1. F-covered bixbyite In$_{2}$O$_{3}$(111) with 3.4 F atoms per nm², reaction In(HCOO)2* + F* + HCOOH(g) → In(HCOO)3* + HF(g) at a top In atom (originally bonded to 3 O and 3 F), lateral cell area of 1.78 nm²: ωB97M-V//r²SCAN+rVV10 (remark: not checked against measurements; a state may be metastable) reaction energy ΔE for taking up the ligand -0.06 eV
2. solid-to-gas conversion of 1/2 Ta$_{2}$Cl$_{10}$ into TaCl$_{5}$, crystalline molecular solid, C2/m symmetry, primitive-cell Z = 3: r²SCAN-D4//rev-vdW-DF2 (remark: the same calculation in rev-vdW-DF2 missed its lab check on differences between like compounds) sublimation energy excluding zero-point and thermal contributions 72.1 kJ mol⁻¹, Δ$_{sub}$H at 298 K 67.2 kJ mol⁻¹
3. rutile TiO2 with 1 Dy for Ti and 1 interstitial H in 8 formula units, lowest arrangement found, stress-free, space group P1, the ideal rutile cell's axes a ≤ b, single domain at 0 K and fixed strain: LDA (remark: the same calculation in r2SCAN+rVV10 missed its lab check; undoped rutile TiO2 comes out much too soft) mean static dielectric constant ε$_{0}$ 65.2, static dielectric tensor component ε$_{aa}$ 56.9, total (electronic + ionic) dielectric constant along b 64.4, static relative permittivity along the c axis 74.3
4. gas-phase reaction SnH3(SiH3) → SnH2(SiH3) + H: ωB97M(2)//PBE0-D3(BJ) DH_298 (bond dissociation enthalpy) 311.7 kJ mol⁻¹
5. gas-phase abstraction Ru(EtCp)(dmpd) + H → Ru(CH3C(CH2)CHC(CH2)CH2)(EtCp) + H2, dmpd: 2,4-dimethylpentadienyl: ωB97X-D3(BJ) doublet TS entropy relative to isolated reactants (T = 298 K, p = 1 bar) -93.5 J/(mol K), ZPE correction to the doublet barrier height measured from the isolated reactants -6.5 kJ mol⁻¹
6. B33 HfNi [Cmcm], r2SCAN structure, axes a < c < b: HSE06 specific Sharvin conductance, (111) plane 0.529 ×10¹⁵ S/m²
7. bcc W(110)–bcc Ta(110)–bcc W(110) double-interface system with 2 Ta planes, stack given from the bottom up, maximum strain 2.7%, parallel close-packed rows: LAK + Landauer transport (remark: the same calculation in r2SCAN missed its lab check on sharp joins of pure metals; an idealized interface) AR 1.41 fΩ m², mean reflection coefficient for electrons 48.9 %, area-normalized Landauer conductance 0.3471 ×10¹⁵ S/m²
8. Al-terminated Al$_{3}$Ta(110) with an adsorbed Br atom: RPBE//rev-vdW-DF2 (remark: the same calculation in rev-vdW-DF2 missed its lab check) E$_{ads}$ (negative if bound) -3.04 eV, formation energy referenced to gas-phase HBr and H$_{2}$ -1.45 eV
9. wurtzite AlN co-doped with Mg (12.5% of cation sites) and Mo (4.17% of cation sites), fully relaxed, single Al$_{40}$Mg$_{6}$Mo$_{2}$N$_{48}$ SQS: r²SCAN+rVV10 (remark: this method missed its lab check) ordinary component of the high-frequency dielectric tensor, E ⊥ c 4.69, high-frequency relative permittivity ε$_{∞}$ along c 5.13
10. dissociative ionization of gaseous TiF$_{2}$(NH$_{2}$) to TiF$_{2}$⁺ + NH$_{2}$ + 2e⁻ by electron impact: PBE0-D3(BJ)//ωB97X-D3(BJ) (remark: not checked against measurements) minimum energy thermochemically required for the reaction at 0 K 11.92 eV
11. H interstitial near the o-Hf$_{0.5}$Zr$_{0.5}$O$_{2}$(100)/a-SiO$_{2}$ interface, 4.0 Å into the orthorhombic Hf0.5Zr0.5O2 from interface 2, bonded to 1 O at charge +1, bonded to 2 Hf + 1 Zr at charge -1: TASK (remark: one site in one model; the same calculation in HSE06 missed its lab check) position of the +1/-1 level above the valence-band top of orthorhombic Hf$_{0.5}$Zr$_{0.5}$O$_{2}$ 3.54 eV
12. amorphous 1:3:2 indium-gallium-zinc oxide, O atom (bonded to 1 In, 1 Ga and 2 Zn; to 1 In, 1 Ga and 1 Zn without the defect; 2.87 Å from the defect) at an O vacancy holding two H (charge 0; as two H on metals; the missing O was bonded to 2 In, 1 Ga and 1 Zn; nearest metals In at 1.6 Å, Ga at 1.8 Å, Zn at 2.7 Å, In at 3.3 Å and Ga at 3.8 Å): r2SCAN (remark: not checked against measurements; a learned potential made the glass; the structure isn't a minimum in HSE06; includes a lasting rearrangement of the glass; with the core hole its sign may differ) O 1s binding energy shift without final-state effects, relative to the O average in the defect-free film 0.17 eV, initial-state O 1s core-level shift (CLS) from the same atom's binding energy in the pristine structure 0.33 eV
13. 0°-aligned WSe$_{2}$/WSe$_{2}$ bilayer (bottom layer AbA, top layer BcB), compressed along the stacking direction at 4 GPa, stacking written bottom first, anions in caps: r²SCAN+rVV10 (remark: not checked against measurements) interlayer gap Δz between the interfacial atomic planes 2.922 Å, electrostatic potential difference (vacuum above minus vacuum below) -94.7 mV, interlayer shear mode of rigid layers 22.0 1/cm, rigid-layer compressional mode frequency 39.9 1/cm, splitting between the two highest valence bands at K 113 meV, difference in mean electrostatic potential at the atomic sites (upper layer minus lower) -91.9 mV
14. adsorbed SiBr$_{4}$ on the Mo–Si-terminated t-MoSi$_{2}$(110) surface (t = tetragonal): RPBE//rev-vdW-DF2 (remark: the same calculation in rev-vdW-DF2 missed its lab check) E$_{ads}$ (negative if bound) -0.96 eV, formation energy relative to HBr(g), SiH$_{4}$(g) and H$_{2}$(g) -3.59 eV
15. free pair of neutral arsenic and lutetium atoms, lowest-energy state found, with respect to the isolated atoms: scalar-relativistic CCSD(T) (remark: not checked against measurements) interaction energy at a separation of 0.6 Å 1481.6 eV, interaction energy at a separation of 0.7 Å 811.6 eV, interaction energy at a separation of 0.8 Å 472.2 eV, interaction energy at a separation of 0.9 Å 289.2 eV, interaction energy at a separation of 1 Å 182.1 eV, interaction energy at a separation of 1.1 Å 115.8 eV
16. free pair of neutral beryllium and nitrogen atoms, lowest-energy electronic solution found: scalar-relativistic r²SCAN ε$_{HOMO}$(R = 0.25 Å) -2.89 eV, ε$_{HOMO}$(R = 0.3 Å) -3.32 eV, ε$_{HOMO}$(R = 0.35 Å) -3.72 eV, ε$_{HOMO}$(R = 0.4 Å) -4.08 eV, ε$_{HOMO}$(R = 0.45 Å) -4.37 eV, ε$_{HOMO}$(R = 0.5 Å) -4.58 eV
17. amorphous ZrSiO$_{4}$ with one added Na atom, +1 charge state, average over supercells: r2SCAN (remark: a learned potential made the glass) atoms-in-molecules charge of Na at the migration TS 0.88 e, total spin moment at the transition state (TS) of the hop 0 Bohr magnetons, minimum Na–neighbour separation at the saddle point of the migration path 2.10 Å, deformation energy of the glass at the diffusion transition state 0.90 eV
18. Al [Fm$\bar{3}$m, no. 225], freestanding nanowire (growth direction [111], diameter 0.95 nm), 31-atom repeat unit: r2SCAN (remark: not checked against measurements) excess energy with respect to bulk at 0 K 0.494 eV per atom, excess energy per unit nominal surface area at 0 K 1.19 J/m2
19. HfN [Fm-3m], Ag migration by the vacancy mechanism, on N's site, paired with a vacancy of N: optB86b-vdW on r²SCAN geometries (remark: not checked against measurements) solute–vacancy binding enthalpy at 0 K (positive when the pair is bound) 0.15 eV
20. glassy Ga$_{2}$O$_{3}$, O atom (bonded to 3 Ga; 1.68 Å from the defect) at an O vacancy (charge +2; the missing O was bonded to 3 Ga; nearest metals Ga at 2.0 Å, Ga at 2.1 Å, Ga at 2.7 Å, Ga at 3.0 Å and Ga at 3.0 Å): HSE06 on r²SCAN geometries (remark: such values missed their lab check; a learned potential made the glass; the sign means little, as η is near 1) NQCC C_Q for ¹⁷O -5.05 MHz
21. perovskite CaTiO3 with 2 Sn for Ti in 8 formula units, one quasi-random cell, stress-free, space group P21: r²SCAN+rVV10 (remark: not checked against measurements) maximum displacement of oxygen atoms from their ideal sites 0.63 Å
22. cyclopentadienyl adsorbates on tungsten (110), simulation cell of 1.78 nm² in the surface plane: r²SCAN+rVV10//rev-vdW-DF2 (remark: not checked against measurements) mean energy of formation per adsorbate from CH$_{4}$(g) and H$_{2}$(g) at 0.6 per nm² 3.96 eV, mean energy of formation per adsorbate from CH$_{4}$(g) and H$_{2}$(g) at 1.1 per nm² 4.00 eV, mean energy of formation per adsorbate from CH$_{4}$(g) and H$_{2}$(g) at 1.7 per nm² 4.02 eV, mean energy of formation per adsorbate from CH$_{4}$(g) and H$_{2}$(g) at 2.2 per nm² 4.02 eV, mean energy of formation per adsorbate from CH$_{4}$(g) and H$_{2}$(g) at 2.8 per nm² 4.06 eV, mean energy of formation per adsorbate from CH$_{4}$(g) and H$_{2}$(g) at 3.4 per nm² 4.22 eV
23. cubic Sc$_{2}$O$_{3}$ [Ia$\bar{3}$, no. 206], Mo$_\text{Sc}$ defect, 8a site, 6-fold coordinated by O, average neighbour distance 2.12 Å, with elemental reservoirs: r²SCAN with HSE06 band edges (remark: not checked against measurements) defect formation enthalpy with the Fermi energy at midgap 5.06 eV, stable charge state q at midgap E$_{F}$ 1 e
24. wurtzite ZnO [P6$_{3}$mc, no. 186], Ni$_\text{Zn}$ defect, q = +1, S = 3/2, approximately C_3v symmetry: r²SCAN on HSE06 geometries spin population summed over all Ni atoms 1.98 electrons, spin population summed over all O atoms 0.94 electrons, spin population summed over all Zn atoms 0.08 electrons
25. antipolar orthorhombic Hf$_{0.5}$Zr$_{0.5}$O$_{2}$ (Pbca) with 3.12 cat.% Y, 3.12 cat.% Sc and charge-compensating oxygen vacancies (1.56% of O sites), fully relaxed, single Hf$_{15}$Zr$_{15}$YScO$_{63}$ SQS: r2SCAN (remark: not checked against measurements) relative energy with respect to the ferroelectric Pca2_1 phase -9.8 meV per formula unit
26. gaseous LuF2⁻, singlet, anion of: lutetium difluoride: ωB97X-D3(BJ) Hirshfeld charge of the lutetium atom -0.17 e, partial charge per F atom (Hirshfeld) -0.41 e
27. free pair of neutral boron and sodium atoms, lowest electronic state obtained, classical binary collision, repulsive part of the potential only, energy in the centre-of-mass frame: scalar-relativistic Hartree-Fock (remark: not checked against measurements) momentum transfer cross-section σ$_{mt}$ at a collision energy of 100 eV 1.44 Å², momentum transfer cross-section σ$_{mt}$ at a collision energy of 300 eV 0.724 Å², momentum transfer cross-section σ$_{mt}$ at a collision energy of 1000 eV 0.273 Å², momentum transfer cross-section σ$_{mt}$ at a collision energy of 3000 eV 0.0878 Å²
28. rutile SnO$_{2}$, Sb$_\text{Sn}$ defect, q = +1, defect density 1×10²⁰ cm⁻³, without phonon-carrier scattering, orientational average: r²SCAN + T-matrix and Boltzmann transport (remark: this method missed its lab check on dopants that give free carriers; the defect's scattering is probably a little low) lattice thermal conductivity suppression (1 − κ$_{L}$/κ$_{L}$,0) at 300 K 4.0 %, defect contribution to the thermal resistivity at 300 K 0.88 m K/kW
29. gaseous V(O)H, name: hydridooxovanadium: ωB97M-V without VV10//ωB97X-D3(BJ) electric dipole moment 4.50 D
30. the gas-phase dissociative ionization e⁻ + GaMe(O2CH) → GaMe + O2CH⁺ (rearranged) + 2 e⁻: ωB97M-V//ωB97X-D3(BJ) (remark: not checked against measurements) minimum energy thermochemically required for the reaction at 0 K 10.59 eV
31. 3C-SiC [F-43m], interstitial Co, in the lowest form on its migration path: r2SCAN (remark: not checked against measurements) lowest eigenvalue of the elastic dipole tensor in charge state 0 (positive for lattice expansion) 11.4 eV, intermediate eigenvalue of the elastic dipole tensor in charge state 0 (positive for lattice expansion) 11.8 eV, highest principal component of the elastic dipole tensor, P$_{max}$ (charge state 0, positive for expansion of the host) 13.4 eV
32. an isolated pair of neutral Rh and W atoms, lowest electronic state found: scalar-relativistic r²SCAN ε$_{HOMO}$(R = 1.5 Å) -3.89 eV, ε$_{HOMO}$(R = 1.6 Å) -3.91 eV, ε$_{HOMO}$(R = 1.8 Å) -3.95 eV, ε$_{HOMO}$(R = 2 Å) -3.94 eV